DFT results

Q: What does r2SCAN on HSE06 geometries give for Ru on Ga's site in wurtzite GaN (P63mc) (charge +2, spin 1/2, about Cs symmetry, nucleus: Ru with 4 N at 1.88 to 1.93 Å, part of the defect and with the most spin) (remark: not checked against measurements)?
A: The ¹⁰¹Ru NQCC (eQV_zz/h) is 158 MHz.

Q: What does DD-PBE0 on HSE06 geometries give for Ru on the Ge site (Ru_Ge) in tetragonal GeO2 (charge 0, spin 1, about D2h symmetry, nucleus: Ru with 6 O at 1.95 Å, part of the defect and with the most spin) (remark: not checked against measurements)?
A: The ¹⁰¹Ru NQCC (eQV_zz/h) is 223 MHz.